Within DFT (r2SCAN), Sc<sub>3</sub>CoSi<sub>3</sub> in C2/m is found to have a formation energy per atom of -0.84 eV per atom.
Ni<sub>4</sub>CuAl<sub>3</sub> in R-3m was studied in DFT (PBE), where its formation energy per atom equals -0.52 eV per atom.
V5O4(PO4)2 in P-1 was studied in DFT (r2SCAN), where its formation energy per atom equals -2.55 eV per atom.
Within r2SCAN+U, La<sub>2</sub>ZnNiO<sub>5</sub> in Ima2 is found to have a formation energy per atom of -2.63 eV per atom.
Cs<sub>2</sub>PdBi<sub>2</sub> in Cmcm was studied in r2SCAN+rVV10, where its formation energy per atom equals -0.37 eV per atom.
Within DFT (r2SCAN), La<sub>2</sub>GaSn<sub>2</sub> in Pbam is found to have a formation energy per atom of -0.79 eV per atom.
Within r2SCAN+D4, sulfur monobromide in I-4 is found to have a formation energy per atom of -0.01 eV per atom.
Within r2SCAN+rVV10, Na<sub>2</sub>RuIrO<sub>6</sub> in R3 is found to have a formation energy per atom of -1.31 eV per atom.
Within DFT (r2SCAN), strontium metaniobate in P-3c1 is found to have a formation energy per atom of -3.10 eV per atom.
Within DFT (r2SCAN), Ni<sub>2</sub>AlP<sub>2</sub> in I4/mmm is found to have a formation energy per atom of -0.24 eV per atom.
Ba<sub>2</sub>Fe<sub>4</sub>Cr<sub>2</sub>O<sub>11</sub> in C2 was studied in r2SCAN+U, where its formation energy per atom equals -2.20 eV per atom.
Within r2SCAN+U, Ni<sub>3</sub>MnO<sub>5</sub> in C2/m is found to have a formation energy per atom of -1.37 eV per atom.
Within HSEsol, NaCdSb in P6<sub>3</sub>/mmc is found to have a formation energy per atom of -0.34 eV per atom.
magnesium molybdate in F-43m was studied in DFT (r2SCAN), where its formation energy per atom equals -2.42 eV per atom. Experiment gives MgMoO4 (C2/m) a formation enthalpy of -341.2 kcal/mol (298 K, EMF).
TlBaLaCuO<sub>5</sub> in P4mm was studied in DFT (r2SCAN), where its formation energy per atom equals -2.10 eV per atom.
Within DFT (r2SCAN), NaRuO3 in Pnna is found to have a formation energy per atom of -1.32 eV per atom.